FrTl$_{5}$Br$_{6}$ [C2/m, monoclinic] by r2SCAN+rVV10 → average net Bader charge per Fr atom 0.84 e, average net Bader charge per Tl atom 0.67 e, average net Bader charge per Br atom -0.70 e
SrPtGa$_{3}$ [I4mm, tetragonal] by DFT (r2SCAN) → 450 nm reflectance 61 %, 550 nm reflectance 71 %, 633 nm reflectance 73 %, 650 nm reflectance 73 %